Formula & Symmetry & Theory & Result \\
\hline
Cd2SnSiP4 & I-4 & SevenNet-l3i5 (machine-learned potential) & C44 30.41 GPa; ν_VRH 0.318; polycrystalline longitudinal sound velocity 4.555 km s⁻¹; polycrystalline transverse sound velocity 2.353 km s⁻¹; Debye temperature from elastic wave velocities 272.1 K \\
Ba3Sb2P & P-62m & MACE-MPA-0 (machine-learned potential) & C44 19.25 GPa; ν_VRH 0.280 \\
LiCu2TaSe4 & P-42m & DFT (r2SCAN) & C44 6.04 GPa; ν_VRH 0.256 \\
Ag3Zn3Al & P63/m & PET-OMat-S (machine-learned potential) & C44 29.12 GPa; ν_VRH 0.385; polycrystalline longitudinal sound velocity 3.734 km s⁻¹; polycrystalline transverse sound velocity 1.615 km s⁻¹; Debye temperature from elastic wave velocities 215.2 K \\